Calculated properties

crystal & symmetry & system & observed & method & remark & result \\
\hline
orthorhombic SiO$_{2}$ & Ima2 & biaxial ε$_{∥}$ = +1%, (001) plane & - & WC & doubtful & reciprocal of the direction-averaged inverse hole effective mass 3.485 m0 \\
monoclinic NiAs$_{2}$ & C2/c & - & NiAs2 (rammelsbergite, Pnnm): density = 7.1 g/cm³ (specific gravity of natural mineral, ±0.1) & PBEsol & - & cell length a 6.598 Å; b-axis lattice constant 5.924 Å; unit-cell edge length c 5.935 Å; density 6.766 g cm⁻³; average nearest-neighbor distance 2.284 Å; conventional unit cell angle β 118.1 degrees \\
orthorhombic Co$_{4}$Ni$_{3}$Cu & Pmmm & +3% strain applied along the [010] axis & - & WC & - & total magnetic moment per atom 1.06 μB per atom \\
Sb2Te2Se & - & sheet & - & PBEsol & - & electron affinity χ 4.15 eV \\